| compound | symmetry | case | functional | remark | result |
|---|---|---|---|---|---|
| Mg₄SSeTe₂ | P-42m | (001)-plane biaxial strain: -1% | LDA | - | energy difference ΔE with respect to the unstrained lattice 0.718 meV per atom; mean in-plane stress σ_∥ (positive = tensile) -0.403 GPa |
| GaAlP₂ | Pmn2₁ | +3% (001) biaxial strain, out-of-plane dimension fixed | GFN1-xTB (tight binding) | - | energy difference ΔE with respect to the unstrained lattice 17.89 meV per atom; mean in-plane stress σ_∥ (positive = tensile) 4.076 GPa |
| lithium bisulfide | Ama2 | shear strain of +4.5% between the [001] and [010] directions | GGA-PBEsol | - | energy difference ΔE with respect to the unstrained lattice 2.147 meV per atom; shear stress 1.007 GPa |
| Hf₃Zr₃Al₆C₁₀ | P3m1 | (11-20)-plane biaxial strain: +4.5% | r²SCAN | doubtful | energy difference ΔE with respect to the unstrained lattice 64.04 meV per atom |
| SiSn | Pmma | -3.6% biaxial strain in the (100) plane | GGA-PBEsol | - | energy difference ΔE with respect to the unstrained lattice 29.49 meV per atom; mean in-plane stress σ_∥ (positive = tensile) -4.762 GPa |
| Hf₂N₂O | C2/c | -3% (001) biaxial strain, out-of-plane dimension fixed | r²SCAN | - | energy difference ΔE with respect to the unstrained lattice 48.09 meV per atom; mean in-plane stress σ_∥ (positive = tensile) -21.69 GPa |
| elpasolite caesium lithium yttrium chloride | - | uniaxial ε_[001] = -2.4%, ε_⊥ = 0 | LDA | - | energy difference ΔE with respect to the unstrained lattice 2.825 meV per atom; uniaxial stress σ (positive in tension) -1.449 GPa |
| CuAu-ordered Ga₂AsSb | - | +1.5% strain applied along the [001] axis | MACE-MPA-0 (machine-learned potential) | - | energy difference ΔE with respect to the unstrained lattice 0.900 meV per atom; uniaxial stress σ (positive in tension) 0.728 GPa |
| Li3N-type trisodium nitride | - | shear strain of +2.25% between the [0001] and [1-100] directions | SevenNet-0 (machine-learned potential) | - | energy difference ΔE with respect to the unstrained lattice 0.482 meV per atom; shear stress 0.330 GPa |
| Ge₂Si | C2/m | (001)-plane biaxial strain: +1% | GFN1-xTB (tight binding) | - | energy difference ΔE with respect to the unstrained lattice 1.840 meV per atom; mean in-plane stress σ_∥ (positive = tensile) 1.237 GPa |
| alpha-caesium tin iodide | - | +1% strain applied along the [001] axis | r²SCAN | - | energy difference ΔE with respect to the unstrained lattice 0.577 meV per atom; uniaxial stress σ (positive in tension) 0.385 GPa |
| MgZnO₂ | R-3m | shear strain of +2.4% between the [11-20] and [1-100] directions | rigid-ion Morse (force field) | - | energy difference ΔE with respect to the unstrained lattice 1.798 meV per atom; shear stress 2.585 GPa |